formula  symmetry  theory  result
LiPdGa2  Fm-3m  r2SCAN  phonon-limited resistivity at 300 K along the most conductive direction (r2SCAN) 10.69 micro-ohm cm; resistivity anisotropy ρ$_{max}$/ρ$_{min}$ (r2SCAN) 1.00; electrical resistivity due to phonon scattering at 77 K, calculated with Ziman's formula and the r2SCAN functional 2.06 micro-ohm cm; phonon-limited temperature coefficient of resistivity α (r2SCAN, 300 K) 0.353 % per K; r2SCAN Drude scattering time τ at 300 K 8.7 fs; ħω_p (r²SCAN) 7.24 eV
Sc$_{7}$ZrO$_{4}$  R3m  r2SCAN  phonon-limited resistivity at 300 K along the most conductive direction (r2SCAN) 110.40 micro-ohm cm; resistivity anisotropy ρ$_{max}$/ρ$_{min}$ (r2SCAN) 2.56; electrical resistivity due to phonon scattering at 77 K, calculated with Ziman's formula and the r2SCAN functional 15.32 micro-ohm cm; phonon-limited temperature coefficient of resistivity α (r2SCAN, 300 K) 0.393 % per K; r2SCAN Drude scattering time τ at 300 K 11.1 fs; ħω_p (r²SCAN) 1.78 eV
Sc$_{2}$PdAg  Fm$\bar{3}$m  r2SCAN  phonon-limited resistivity at 300 K along the most conductive direction (r2SCAN) 18.41 micro-ohm cm; resistivity anisotropy ρ$_{max}$/ρ$_{min}$ (r2SCAN) 1.00; electrical resistivity due to phonon scattering at 77 K, calculated with Ziman's formula and the r2SCAN functional 3.76 micro-ohm cm; phonon-limited temperature coefficient of resistivity α (r2SCAN, 300 K) 0.347 % per K; r2SCAN Drude scattering time τ at 300 K 8.1 fs; ħω_p (r²SCAN) 5.74 eV
Ti2InN  P63/mmc  r2SCAN  phonon-limited resistivity at 300 K along the most conductive direction (r2SCAN) 32.80 micro-ohm cm; resistivity anisotropy ρ$_{max}$/ρ$_{min}$ (r2SCAN) 1.09; electrical resistivity due to phonon scattering at 77 K, calculated with Ziman's formula and the r2SCAN functional 2.89 micro-ohm cm; phonon-limited temperature coefficient of resistivity α (r2SCAN, 300 K) 0.424 % per K; r2SCAN Drude scattering time τ at 300 K 12.6 fs; ħω_p (r²SCAN) 3.40 eV
ScBe$_{2}$C$_{2}$  P$\bar{3}$m1  r2SCAN  phonon-limited resistivity at 300 K along the most conductive direction (r2SCAN) 10.73 micro-ohm cm; resistivity anisotropy ρ$_{max}$/ρ$_{min}$ (r2SCAN) 1.18; electrical resistivity due to phonon scattering at 77 K, calculated with Ziman's formula and the r2SCAN functional 0.25 micro-ohm cm; temperature coefficient of the phonon-limited resistivity at 300 K 0.586 % per K; r2SCAN Drude scattering time τ at 300 K 13.6 fs; ħω_p (r²SCAN) 5.64 eV
MgCu$_{6}$Zn$_{5}$  P$\bar{3}$m1  r2SCAN  phonon-limited resistivity at 300 K along the most conductive direction (r2SCAN) 4.90 micro-ohm cm; resistivity anisotropy ρ$_{max}$/ρ$_{min}$ (r2SCAN) 1.13; electrical resistivity due to phonon scattering at 77 K, calculated with Ziman's formula and the r2SCAN functional 0.98 micro-ohm cm; phonon-limited temperature coefficient of resistivity α (r2SCAN, 300 K) 0.351 % per K; r2SCAN Drude scattering time τ at 300 K 12.0 fs; ħω_p (r²SCAN) 8.96 eV
V3WN4  P-6m2  r2SCAN  phonon-limited resistivity at 300 K along the most conductive direction (r2SCAN) 9.24 micro-ohm cm; resistivity anisotropy ρ$_{max}$/ρ$_{min}$ (r2SCAN) 1.32; phonon contribution to the electrical resistivity at 77 K (Ziman formula) 0.39 micro-ohm cm; phonon-limited temperature coefficient of resistivity α (r2SCAN, 300 K) 0.509 % per K; r2SCAN Drude scattering time τ at 300 K 36.0 fs; ħω_p (r²SCAN) 3.51 eV
HfTaC$_{2}$  R$\bar{3}$m  r2SCAN  phonon-limited resistivity at 300 K along the most conductive direction (r2SCAN) 15.27 micro-ohm cm; resistivity anisotropy ρ$_{max}$/ρ$_{min}$ (r2SCAN) 1.11; electrical resistivity due to phonon scattering at 77 K, calculated with Ziman's formula and the r2SCAN functional 2.03 micro-ohm cm; phonon-limited temperature coefficient of resistivity α (r2SCAN, 300 K) 0.440 % per K; r2SCAN Drude scattering time τ at 300 K 7.2 fs; ħω_p (r²SCAN) 6.45 eV
Zr4B6S  P-6m2  r2SCAN  phonon-limited resistivity at 300 K along the most conductive direction (r2SCAN) 8.58 micro-ohm cm; resistivity anisotropy ρ$_{max}$/ρ$_{min}$ (r2SCAN) 1.74; electrical resistivity due to phonon scattering at 77 K, calculated with Ziman's formula and the r2SCAN functional 0.59 micro-ohm cm; phonon-limited temperature coefficient of resistivity α (r2SCAN, 300 K) 0.478 % per K; r2SCAN Drude scattering time τ at 300 K 39.8 fs; ħω_p (r²SCAN) 3.51 eV
ZrBeSi  P6$_{3}$/mmc  r2SCAN  phonon-limited resistivity at 300 K along the most conductive direction (r2SCAN) 14.10 micro-ohm cm; resistivity anisotropy ρ$_{max}$/ρ$_{min}$ (r2SCAN) 1.06; electrical resistivity due to phonon scattering at 77 K, calculated with Ziman's formula and the r2SCAN functional 1.23 micro-ohm cm; phonon-limited temperature coefficient of resistivity α (r2SCAN, 300 K) 0.437 % per K; r2SCAN Drude scattering time τ at 300 K 48.9 fs; ħω_p (r²SCAN) 2.61 eV
BaCu$_{9}$Zn$_{4}$  I4/mcm  r2SCAN  phonon-limited resistivity at 300 K along the most conductive direction (r2SCAN) 12.01 micro-ohm cm; resistivity anisotropy ρ$_{max}$/ρ$_{min}$ (r2SCAN) 1.27; electrical resistivity due to phonon scattering at 77 K, calculated with Ziman's formula and the r2SCAN functional 2.53 micro-ohm cm; phonon-limited temperature coefficient of resistivity α (r2SCAN, 300 K) 0.353 % per K; r2SCAN Drude scattering time τ at 300 K 12.4 fs; ħω_p (r²SCAN) 5.31 eV
DyCuCd  P$\bar{6}$2m  r2SCAN  phonon-limited resistivity at 300 K along the most conductive direction (r2SCAN) 17.17 micro-ohm cm
Ni$_{3}$ZnInGa  P$\bar{6}$m2  r2SCAN  phonon-limited resistivity at 300 K along the most conductive direction (r2SCAN) 4.41 micro-ohm cm; resistivity anisotropy ρ$_{max}$/ρ$_{min}$ (r2SCAN) 5.93; electrical resistivity due to phonon scattering at 77 K, calculated with Ziman's formula and the r2SCAN functional 1.65 micro-ohm cm; phonon-limited temperature coefficient of resistivity α (r2SCAN, 300 K) 0.359 % per K; r2SCAN Drude scattering time τ at 300 K 19.2 fs; ħω_p (r²SCAN) 5.08 eV
ZrNbCN  P4/nmm  r2SCAN  phonon-limited resistivity at 300 K along the most conductive direction (r2SCAN) 25.64 micro-ohm cm; resistivity anisotropy ρ$_{max}$/ρ$_{min}$ (r2SCAN) 6.53; electrical resistivity due to phonon scattering at 77 K, calculated with Ziman's formula and the r2SCAN functional 4.81 micro-ohm cm; phonon-limited temperature coefficient of resistivity α (r2SCAN, 300 K) 0.400 % per K; r2SCAN Drude scattering time τ at 300 K 3.1 fs; ħω_p (r²SCAN) 6.70 eV
TaNbMo2C2N2  P3m1  r2SCAN  phonon-limited resistivity at 300 K along the most conductive direction (r2SCAN) 32.76 micro-ohm cm
SmPd4Au5  P4/m, No. 83  r2SCAN  phonon-limited resistivity at 300 K along the most conductive direction (r2SCAN) 11.22 micro-ohm cm; resistivity anisotropy ρ$_{max}$/ρ$_{min}$ (r2SCAN) 1.53; electrical resistivity due to phonon scattering at 77 K, calculated with Ziman's formula and the r2SCAN functional 3.00 micro-ohm cm; phonon-limited temperature coefficient of resistivity α (r2SCAN, 300 K) 0.345 % per K; r2SCAN Drude scattering time τ at 300 K 24.4 fs; ħω_p (r²SCAN) 3.71 eV